Calculated properties

| crystal | case | method | remark | quadrupole coupling C_Q of ¹⁷O [MHz] |
|---|---|---|---|---|
| amorphous InGaZnO4 generated with a cooling rate of 3 K/ps | O atom (bonded to 3 In; 3.09 Å from the defect) at an O vacancy holding one H (charge -1; as H on metal; the missing O was bonded to 1 In and 2 Ga; nearest metals Ga at 1.6 Å, In at 1.6 Å, Ga at 2.2 Å, In at 3.1 Å and Ga at 3.6 Å) | HSE06 on r²SCAN geometries | such values missed their lab check; a learned potential made the glass; metals trap two of the electrons, and in HSE06 such forms are almost never as stable as charge +1 | 5.55 |